| Formula | Symmetry | System | Theory | Result |
|---|---|---|---|---|
| Sc₂Si₂Zn | P4/mbm, No. 127 | - | r²SCAN | ρ_ab (phonon-limited, 300 K) 21.73 μΩ·cm; phonon resistivity ρ_ph parallel to c at T = 300 K 29.18 μΩ·cm; electron-phonon coupling constant λ 0.172; electron mean free path at 300 K 14.34 nm |
| AlLa₂ | P4/mmm, No. 123 | in the unit cell of MgLa₂ | LDA | DOS within ~0.2 eV of E_F 1.155 states/eV per atom |